With r2SCAN+rVV10 with HSE06 band edges, we obtain for a ScN(100)/MgCN₂(011̄2) heterostructure a valence band offset ΔEv (positive if lower in MgCN₂) of 2.08 eV and a conduction band offset ΔEc (positive if lower in MgCN₂) of -2.03 eV.

Calculations on a ZnTe(100)/PbS(100) heterostructure with r2SCAN+rVV10 with HSE06 band edges yield a valence band offset ΔEv (positive if lower in PbS) of 0.149 eV and a conduction band offset ΔEc (positive if lower in PbS) of 1.74 eV.

With r2SCAN+rVV10 with HSE06 band edges, we obtain for P63mc CdBr2(0001) [4H polytype] on I-42m Ag2BaGeS4(100) a valence band offset ΔEv (positive if lower in Ag₂BaGeS₄) of -2.57 eV and a conduction band offset ΔEc (positive if lower in Ag₂BaGeS₄) of -0.306 eV.

With r2SCAN+rVV10 with HSE06 band edges, we obtain for Fm-3m NaCl(100) on R-3m RbTbS2(10-11) (remark: 4f levels left out) a valence band offset ΔEv (positive if lower in RbTbS₂) of -2.22 eV and a conduction band offset ΔEc (positive if lower in RbTbS₂) of 1.34 eV.

With r2SCAN+rVV10 with HSE06 band edges, we obtain for Fm-3m BaF2(110) on Fd-3m La2Zr2O7(110) a valence band offset ΔEv (positive if lower in La₂Zr₂O₇) of -2.49 eV and a conduction band offset ΔEc (positive if lower in La₂Zr₂O₇) of 0.794 eV.

Calculations on Fm-3m BaF2(110) on F-43m YNiSb(110) with r2SCAN+rVV10 with HSE06 band edges yield a valence band offset ΔEv (positive if lower in YNiSb) of -5.62 eV and a conduction band offset ΔEc (positive if lower in YNiSb) of 2.81 eV.

Calculations on P63/mmc BN(0001) on F-43m BeSe(110) with r2SCAN+rVV10 with HSE06 band edges yield a valence band offset ΔEv (positive if lower in BeSe) of 0.0975 eV and a conduction band offset ΔEc (positive if lower in BeSe) of 2.28 eV.

With r2SCAN+rVV10 with HSE06 band edges, we obtain for a CdF₂(111)/Bi₂Ti₄O₁₁(201̄) heterostructure a valence band offset ΔEv (positive if lower in Bi₂Ti₄O₁₁) of -2.53 eV and a conduction band offset ΔEc (positive if lower in Bi₂Ti₄O₁₁) of -0.859 eV.